{"compound": "Fe2YO", "space_group": "Imma, #74", "method": "mBEEF", "remark": "doubtful: the cells may be in different spin or electronic states, so their differences needn't come from the stated change", "density of electronic states g(E) within roughly 0.2 eV on either side of the Fermi level [states/eV per atom]": 0.781, "spin polarization near the Fermi level [%]": 25.02, "highest spin magnetic moment among all atomic sites [μB]": 2.084}
{"compound": "LaNb2Al4", "space_group": "I4/mmm, #139", "method": "DFT (PBEsol)", "min. optical phonon freq. at Γ (imag. as negative) [cm⁻¹]": 110.7}
{"compound": "Ta4Mo3Ir", "space_group": "Pmmm, #47", "system": "(001) in-plane biaxial strain of +0.8%", "method": "DFT (r2SCAN)", "density of electronic states g(E) within roughly 0.2 eV on either side of the Fermi level [states/eV per atom]": 0.546, "E_strained − E_unstrained [meV per atom]": 2.507, "⟨σ_∥⟩ (tension positive) [GPa]": 2.983}
{"compound": "Fe3CoPd2Ni6", "space_group": "P4mm, #99", "system": "(110) in-plane biaxial strain of +1%", "method": "HSEsol", "calculated band gap [eV]": 0.0}